DFT results

crystal	system	functional	remark	result
the reaction Si2H6* → 2 SiH3* on Si-terminated tetragonal MoSi2(112)	-	harmonic transition-state theory on RPBE//rev-vdW-DF2	DFT didn't follow the whole path	log10 of the backward rate constant in s⁻¹ (300 °C, per site at unit coverages) -6.2; log10 of the reaction probability per collision from the gas (300 °C) -11.7
reaction TiCpCl3* + Si* → TiCpCl2* + SiCl* on Si-terminated C49-TiSi2(021) (axes a < c < b)	-	harmonic transition-state theory on r2SCAN+rVV10//rev-vdW-DF2	the same calculation in rev-vdW-DF2 missed its lab check on barriers; the surface itself rearranges; a lower path, on which other bonds change too, may exist; the barrier may be too low, as DFT didn't follow the whole path	log10 of the backward rate constant in s⁻¹ (300 °C, per site at unit coverages) -6.3
breaking of the O–Si bond of surface-bound SiO, giving O* and Si*, on Mo(110) predosed to 16.9 Si per nm²	cell cross-section 1.12 nm^2	harmonic transition-state theory on optB88-vdW//rev-vdW-DF2	the same calculation in rev-vdW-DF2 missed its lab check on clean surfaces' barriers; the surface itself rearranges; the layer rearranges into a higher form than its reference, and a lower one may exist; the barrier may be too high, as the path starts above the reactants' lowest state	log10 of the backward rate constant in s⁻¹ (300 °C, per site at unit coverages) 6.1
the reaction Nb(N(CH3)2)* + H* → Nb* + HN(CH3)2* on Si-terminated NbSi2(10-12)	-	harmonic transition-state theory on optB88-vdW//rev-vdW-DF2	the same calculation in rev-vdW-DF2 missed its lab check on barriers; the surface itself rearranges	log10 of the backward rate constant in s⁻¹ (300 °C, per site at unit coverages) 6.2
surface step Al(CH<sub>3</sub>)<sub>2</sub>ClI* + Cu* ⟶ Al(CH<sub>3</sub>)ClI* + Cu(CH<sub>3</sub>)* on θ-CuAl<sub>2</sub>(001) terminated by Al	-	harmonic transition-state theory on r2SCAN+rVV10//rev-vdW-DF2	the same calculation in rev-vdW-DF2 missed its lab check on barriers; the path may rise further; a lower minimum than the products' lies just after the saddle; only an estimate, as no saddle converged	log10 of the backward rate constant in s⁻¹ (300 °C, per site at unit coverages) 7.3
the reaction H2* → 2 H* on Ru(0001) precovered with 2.9 tmm per nm²	1.02 nm² cell, tmm: trimethylenemethane	harmonic transition-state theory on optB88-vdW//rev-vdW-DF2	the same calculation in rev-vdW-DF2 missed its lab check on clean surfaces' barriers	log10 of the backward rate constant in s⁻¹ (300 °C, per site at unit coverages) 8.3; log10 of the reaction probability per collision from the gas (300 °C, if the layer doesn't block it) -0.7
the reaction N2H4* + F* → NH2NH* + HF* on Rh(111)	-	harmonic transition-state theory on rev-vdW-DF2	this method missed its lab check on barriers; a lower minimum than the products' lies just after the saddle	log10 of the backward rate constant in s⁻¹ (300 °C, per site at unit coverages) 9.5
Cl* + H<sub>2</sub>O* → OH* + HCl* on Si-terminated NiSi<sub>2</sub>(111)	-	harmonic transition-state theory on rev-vdW-DF2	this method missed its lab check on barriers	log10 of the backward rate constant in s⁻¹ (300 °C, per site at unit coverages) 11.5